Simulation summary

r2SCAN gives Sc11TiCo7B16 [P6/mmm] a mass density of 4.67 g/cc, a ΔE vs. competing phases of 90 meV per atom, a cohesive energy of 5.81 eV atom⁻¹ and a total density of states (TDOS) at EF of 0.36 per eV per atom.

r2SCAN+rVV10 gives a (10-11)-oriented caesium sulfide surface [P63/mmc, no. 194] a VBM depth below vacuum of 2.52 eV.

r2SCAN gives ordered W0.5Mo0.5Mn [Fm-3m, no. 225] a volume of 14.0 Å^3/atom.

r2SCAN gives ScTi2Mn [P4/mmm, no. 123] a site magnetic moment (max.) of 4.05 Bohr magnetons, a saturation magnetic polarisation Js of 0.04 T and an abs(P(EF)) of 17 %.

r2SCAN+rVV10 gives La2BiS5 [P21/c, no. 14] a mass density of 5.28 g/cc, a ΔE vs. competing phases of 80 meV per atom and a cohesive energy of 4.98 eV atom⁻¹.

r2SCAN gives LaMo4Sb12 [Im-3, no. 204] a site magnetic moment (max.) of 1.73 Bohr magnetons, a saturation magnetic polarisation Js of 0.23 T, an abs(P(EF)) of 91 % and a magnetic energy difference ΔE = E_other − EFM (lowest-energy other order) of 27 meV per magnetic atom.

r2SCAN gives Na4SrLa3V6W2O24 [C2] a calculated bandgap of 0.00 eV.

r2SCAN gives RhRu2O6 [Cmmm, no. 65] a mass density of 7.09 g/cc, a ΔE vs. competing phases of -2 meV per atom, a cohesive energy of 5.03 eV atom⁻¹ and a total density of states (TDOS) at EF of 0.42 per eV per atom.

r2SCAN+U gives Fe3Si4O12 [P-1, no. 2] a net magnetic moment μ of 0.00 μ_B/atom.

r2SCAN predicts that a (113)-oriented chromium(II) orthosilicate surface [Fddd, no. 70] has a specific surface energy of 1.10 J/m^2.

r2SCAN gives Th5Pt4Cd [Pmmm, no. 47] a mass density of 13.04 g/cc, a ΔE vs. competing phases of 136 meV per atom, a cohesive energy of 6.29 eV atom⁻¹ and a total density of states (TDOS) at EF of 0.78 per eV per atom.

r2SCAN predicts that CoNb2N3 [P63/mcm, no. 193] has a volume of 10.2 Å^3/atom.

r2SCAN predicts that ZnCr5N4 [Cmcm, no. 63] has a mass density of 6.28 g/cc, a ΔE vs. competing phases of 42 meV per atom, a cohesive energy of 4.47 eV atom⁻¹ and a total density of states (TDOS) at EF of 0.22 per eV per atom.

HSE06 gives RbKLiAlH6 [R-3m, no. 166] a calculated bandgap of 3.53 eV.

r2SCAN gives YAl3O6 [Pmc21] an enthalpy of formation of -3.30 eV atom⁻¹.

r2SCAN predicts that Ba3AlWN5 [P21/c, no. 14] has a mass density of 6.31 g/cc and a cohesive energy of 5.38 eV atom⁻¹.

r2SCAN gives Sc2RhSb [Fm-3m, no. 225] a modulus of rigidity of 7 GPa and a Young's modulus of 22 GPa.

r2SCAN+rVV10 gives a (041)-oriented Zn2SnSb2 surface [Cmcm, no. 63] a work function φ of 4.78 eV.

r2SCAN gives Sr3GdAl8O16 [P21, no. 4] a site magnetic moment (max.) of 6.97 Bohr magnetons, a saturation magnetic polarisation Js of 0.00 T and a magnetic energy difference ΔE = E_other − EFM (lowest-energy other order) of -64 meV per magnetic atom.

r2SCAN predicts that Na4HgNiO3 [P4/mmm] has a B0 of 46 GPa.

r2SCAN gives YNbF6 [P42/mcm, no. 132] a volume of 13.2 Å^3/atom.

r2SCAN gives TiInC [P21/m, no. 11] a volume of 15.6 Å^3/atom.

r2SCAN+rVV10 predicts that Ba3IrO5 [Pnnm] has a site magnetic moment (max.) of 0.44 Bohr magnetons, a saturation magnetic polarisation Js of 0.08 T, an abs(P(EF)) of 63 % and a magnetic energy difference ΔE = E_other − EFM (lowest-energy other order) of 4 meV per magnetic atom.

r2SCAN predicts that Ba2TaO5 [P-1] has an enthalpy of formation of -3.02 eV atom⁻¹.

r2SCAN predicts that LuFe6Co4Si2 [Immm, no. 71] has a B0 of 161 GPa.

r2SCAN+rVV10 gives Mg2Fe2Se5 [C2/m, no. 12] a site magnetic moment (max.) of 3.33 Bohr magnetons, a saturation magnetic polarisation Js of 0.00 T and a magnetic energy difference ΔE = E_other − EFM (lowest-energy other order) of -293 meV per magnetic atom.

LDA against the same mixture relaxed again predicts that HfW4C5 [R3m, no. 160] (compare: mixture) has an energy above the competing phase assemblage in the local-density approximation of 88 meV per atom.

r2SCAN gives a (01-12)-oriented corundum-type indium(III) oxide surface [R-3c, no. 167] a VBM depth below vacuum of 6.17 eV. Measurements on In2O3 (Ia-3) find an ionisation energy of 8.15 eV.

r2SCAN+U predicts that CsMnIO6 [P21/m, no. 11] has an enthalpy of formation of -1.13 eV atom⁻¹.

G₀W₀@r2SCAN predicts that LiSc4AlS8 [F-43m] has a smallest direct bandgap in single-shot GW (G₀W₀) with spin–orbit effects of 2.84 eV and a lowest direct bandgap relative to the fundamental bandgap (one-shot GW with spin-orbit interaction) of 0.00 eV.

r2SCAN+rVV10 predicts that K5Ti6Te12 [Pm] has a mass density of 4.79 g/cc, a ΔE vs. competing phases of 14 meV per atom, a cohesive energy of 3.80 eV atom⁻¹ and a total density of states (TDOS) at EF of 0.20 per eV per atom.

r2SCAN gives a (102)-oriented Ni2Pd3 surface [P4/mmm, no. 123] a specific surface energy of 1.83 J/m^2.